r²SCAN molecular dynamics predicts that the recoil ejection of O from the surface of rearranged form of bare monoclinic HfO2(001) (outward normal impulse on an outermost oxygen atom bound to the surface via 2 hafnium neighbors, recoil energy 10.43 eV, one trajectory in a 1.06 nm² simulation cell at 0 K) has a restoring force F acting on the recoiling O atom at 68.89 fs of 0.28 eV/Å.